Computed values

Task: estimate the HSE result for Zr2Pt2GaBi [I-42d] ((110) in-plane biaxial strain of +2%).
Answer: a-axis length 6.350 Å, c-axis length 12.89 Å, mass per unit volume 10.89 g/cm3, average distance from each atom to its closest neighbor 2.685 Å, minimum first-shell distance around Zr 2.648 Å and first-shell Zr bond distance (max.) 3.360 Å

Q: What does GGA-PBEsol give for Al4Pb [P-3m1]?
A: The V/N is 19.9 Å³ per atom.

Task: estimate the GGA-PBEsol result for cubic CaVO3 [Pm-3m] (in the SrVO3 lattice).
Answer: DOS within ~0.2 eV of E_F 0.324 states/eV per atom

Task: estimate the r²SCAN result for Ti6Al2O [Fm-3m].
Answer: formation energy -0.92 eV atom⁻¹

Task: estimate the GGA-PBEsol result for Sc4RuAu2Ga [R-3m].
Answer: formation energy -0.72 eV atom⁻¹

Task: estimate the GFN1-xTB (tight binding) result for TiVNb16 [C2/m].
Answer: V/N 18.1 Å³ per atom

Q: What does HSE give for Rh6ZnPt [Cmmm]?
A: The DOS within ~0.2 eV of E_F is 0.737 states/eV per atom.

Q: What does PET-OMat-S (machine-learned potential) give for Ca3ZnO [Pm-3m]?
A: The V/N is 22.8 Å³ per atom.

Q: What does HSE give for K2CdSiTe4 [Fmm2]?
A: The theoretical direct band gap is 1.583 eV and the harmonic mean of the directional hole effective masses is 0.608 m0.

Task: estimate the GGA-PBEsol result for Y2NiAl4Ge2 [I4/mmm] (-3.6% biaxial strain parallel to (110), zero out-of-plane strain).
Answer: elastic strain energy 40.94 meV/atom and mean in-plane stress (negative in compression) -10.98 GPa

Q: What does LAK give for AuRhO2 [P63/mmc]?
A: The harmonic mean of the directional hole effective masses is 4.208 m0.

Task: estimate the HISS result for MnO3Cl [Cmc21].
Answer: theoretical band gap 3.72 eV

Q: What does MS-B86bl give for IrPt [R-3m]?
A: The formation energy is 0.08 eV atom⁻¹.

Task: estimate the HSE03 result for Mo4ReS9Te [Cm] ((001) in-plane biaxial strain of -0.8%).
Answer: magnetic moment per atom 0.04 Bohr magnetons per atom

Q: What does r²SCAN give for Zr2InGe [P4/mmm]?
A: The V/N is 20.3 Å³ per atom.

Task: estimate the HSE result for Y4CSn2 [I4/mmm] (remark: doubtful: it includes the strain energy of another functional's geometry).
Answer: formation energy -0.85 eV atom⁻¹